Computed values

AgInS2 (space group #166) was studied in PBEsol, where its energy relative to the I-42d phase equals 44.34 meV/atom.
PbZrO3 (space group P4mm) was studied in HSE06, where its calculated min. direct gap equals 3.711 eV.
Within revPBE, La2RuAlO6 (space group #123) (remark: doubtful) is found to have a net magnetization of 0.07 μ_B/atom.
Within r2SCAN, Pb3HfNb2O9 (space group #65) ((001) in-plane biaxial strain of +1.2%) is found to have a volume of 13.8 A^3/atom.
Y3Sc3InN7 (space group #160) (ε_[0001] = -1.5%, uniaxial) was studied in PBE, where its mean transverse strain ε_trans equals 0.303 %.
Bi5SbSe4Te5 (space group #8) was studied in GFN1-xTB (tight binding), where its lowest optical phonon frequency at Γ (imaginary shown as negative) equals 28.07 cm⁻¹.
Within SevenNet-l3i5 (machine-learned potential), In2Hf2O7 (space group C2/m) (remark: without LO-TO splitting) is found to have a maximum zone-center phonon frequency (no LO-TO splitting) of 876 cm⁻¹.
Within PBEsol, VNbO4 (space group #65) (spin-paired calculation) is found to have a near-Fermi-level density of states (DOS, window half-width ≈ 0.4 eV) of 0.750 states/eV per atom and a total energy referenced to the ferromagnetically initialised calculation of 213.3 meV per V atom.
Within LDA, BeGeAs2 (space group #160) is found to have a volume of 19.2 A^3/atom.
Within PBE+D3(BJ), Se (space group #12) (remark: doubtful) is found to have a near-Fermi-level density of states (DOS, window half-width ≈ 0.2 eV) of 0.154 states/eV per atom and a ⟨vF⟩ of 5.707 10⁵ m/s.
B2NP (space group #156) was studied in LDA (remark: doubtful: it includes the strain energy of another functional's geometry), where its formation enthalpy equals -0.41 eV/atom.
TaNiAl2 (space group I4/mmm) (at 1.5 GPa) was studied in PBEsol, where its near-Fermi-level density of states (DOS, window half-width ≈ 0.2 eV) equals 0.801 states/eV per atom and its ⟨vF⟩ equals 2.709 10⁵ m/s.